DFT results

formula, symmetry, system, method, remark, result
zircon-type HfO4Si, -, "N_{O}-F_{O} pair, charge +1, spin 1/2, about Cs symmetry, nucleus: F with 1 Si at 1.66 Å and 2 Hf at 2.31 to 2.61 Å, part of the defect, 2.58 Å from the atom with the most spin", PBEsol on HSE06 geometries, in a test radical the isotropic part was over 25% off the all-electron value, Fermi contact hyperfine constant for ¹⁹F -14.4 MHz; axial component b of the fluorine-19 hyperfine interaction (A∥ = a_iso + 2b) 2.05 MHz
monoclinic HfO2, No. 14, "In_{Hf}-F_{O} pair, charge -1, spin 1/2, on the O site with 3 Hf at a mean 2.08 Å, about C1 symmetry, nucleus: F with 2 Hf at 2.09 to 2.18 Å, 1 In at 2.28 Å and 1 O at 2.37 Å, part of the defect, 2.28 Å from the atom with the most spin", HSE06, this charge is never the stable one; in a test radical the isotropic part was over 25% off the all-electron value, Fermi contact hyperfine constant for ¹⁹F 685 MHz; axial component b of the fluorine-19 hyperfine interaction (A∥ = a_iso + 2b) 41.0 MHz
hexagonal GaN, -, "F_{N}-B_{Ga} pair, charge +1, spin 1/2, about C1 symmetry, nucleus: F with 2 Ga at 1.95 to 1.97 Å, part of the defect, 2.59 Å from the atom with the most spin", PBEsol on HSE06 geometries, this charge is never the stable one; in a test radical the isotropic part was over 25% off the all-electron value, Fermi contact hyperfine constant for ¹⁹F 1177 MHz; axial component b of the fluorine-19 hyperfine interaction (A∥ = a_iso + 2b) 82.0 MHz
4H-CSi, -, "F_{i}-Ga_{Si} pair, 4H polytype, charge -1, spin 1/2, on the hexagonal site of Si, about C1 symmetry, nucleus: F with 2 Si at 1.79 to 1.97 Å and 1 Ga at 1.95 Å, part of the defect, 2.25 Å from the atom with the most spin", DD-PBE0 on HSE06 geometries, this charge is never the stable one, Fermi contact hyperfine constant for ¹⁹F 173 MHz; axial component b of the fluorine-19 hyperfine interaction (A∥ = a_iso + 2b) 109 MHz; net spin within the atom's Voronoi cell 0.057 electrons
α-Al2O3, R-3c, "F on O's site next to F on O's site, charge +1, spin 1/2, about C2 symmetry, nucleus: F with 2 Al at 1.80 to 1.86 Å, part of the defect, 2.38 Å from the atom with the most spin, mean of 2 alike", HSE06, this charge is never the stable one; in a test radical the isotropic part was over 25% off the all-electron value, Fermi contact hyperfine constant for ¹⁹F 1416 MHz; axial component b of the fluorine-19 hyperfine interaction (A∥ = a_iso + 2b) 104 MHz
anatase TiO2, I41/amd, "F on O's site next to N on O's site, charge +1, spin 1/2, about Cs symmetry, nucleus: F with 3 Ti at 2.05 to 2.26 Å, part of the defect, 2.54 Å from the atom with the most spin", HSE06, this charge is never the stable one; in a test radical the isotropic part was over 25% off the all-electron value, Fermi contact hyperfine constant for ¹⁹F -9.21 MHz; axial component b of the fluorine-19 hyperfine interaction (A∥ = a_iso + 2b) -4.37 MHz